Q: What does r2SCAN+rVV10 on rev-vdW-DF2 geometries give for an ordered monolayer of the phosphonic acid C6H7O3P (R-PO(OH)2 → RPO3H* + H*, R = phenyl, H* on a surface anion) on bare tetragonal SrTiO3(001), SrO-ended (areal density 4.95 nm⁻², 3-molecule supercell) (remark: not checked against measurements)?
A: The reaction energy per molecule (from the uncoated surface and the gas, negative if favourable) is -3.21 eV.

Task: estimate the rev-vdW-DF2 result for an ordered monolayer of the phosphonic acid C2H7O3P (R-PO(OH)2 → RPO3H* + ½ H2, R = ethyl) on bare Ta(110) (4.35 molecules per nm², 1 per cell) (remark: not checked against measurements).
Answer: reaction energy per molecule (from the uncoated surface and the gas, negative if favourable) -3.14 eV, reaction energy per area (from the uncoated surface and the gas, negative if favourable) -13.7 eV/nm² and work function of the uncoated surface 5.01 eV

Task: estimate the r2SCAN+rVV10 on rev-vdW-DF2 geometries result for an ordered monolayer of C6H6O (R-OH → RO* + H*, R = phenyl, H* on a surface anion) on clean wz-ZnO(10-10) surface (areal density 2.39 nm⁻², 2-molecule supercell) (remark: not checked against measurements).
Answer: reaction energy per molecule (from the uncoated surface and the gas, negative if favourable) -2.34 eV

Q: What does optB88-vdW on rev-vdW-DF2 geometries give for an ordered monolayer of the sulfonic acid C10H5F17O3S (R-SO3H → RSO3* + H*, R = 1H,1H,2H,2H-perfluorodecyl, H* on a surface anion) on bare rutile TiO₂(110) (areal density 2.09 nm⁻², 2-molecule supercell) (remark: not checked against measurements; sensitive to the slab's thickness)?
A: The reaction energy per molecule (from the uncoated surface and the gas, negative if favourable) is -3.46 eV.

Task: estimate the rev-vdW-DF2 result for an ordered monolayer of the amine C8H19N (R-NH2 → RNH2*, R = octyl) on pristine α-Al₂O₃(1-102) (areal density 4.11 nm⁻², 1-molecule supercell) (remark: not checked against measurements).
Answer: reaction energy per molecule (from the uncoated surface and the gas, negative if favourable) -2.34 eV and reaction energy per area (from the uncoated surface and the gas, negative if favourable) -9.6 eV/nm²

Task: estimate the optB88-vdW on rev-vdW-DF2 geometries result for an ordered monolayer of the phosphonic acid C6H2F5O3P (R-PO(OH)2 → RPO3H* + ½ H2, R = pentafluorophenyl) on bare Pt(111) surface (areal density 3 nm⁻², 1-molecule supercell) (remark: not checked against measurements).
Answer: reaction energy per molecule (from the uncoated surface and the gas, negative if favourable) -1.27 eV

Task: estimate the rev-vdW-DF2 result for an ordered monolayer of the thiol C11H22S (R-SH → RS* + H*, R = undec-10-enyl, H* on a surface anion) on unfunctionalized AlN(10-10) (areal density 2.59 nm⁻², 2-molecule supercell) (remark: not checked against measurements).
Answer: reaction energy per molecule (from the uncoated surface and the gas, negative if favourable) -3.81 eV and reaction energy per area (from the uncoated surface and the gas, negative if favourable) -9.9 eV/nm²

Q: What does r2SCAN+rVV10 on rev-vdW-DF2 geometries give for an ordered monolayer of the carboxylic acid C13H10O2 (R-COOH → RCOO* + ½ H2, R = biphenyl-4-yl) on bare Rh(111) surface (areal density 4.6 nm⁻², 2-molecule supercell) (remark: not checked against measurements)?
A: The reaction energy per molecule (from the uncoated surface and the gas, negative if favourable) is -1.74 eV and the work function of the uncoated surface is 5.25 eV.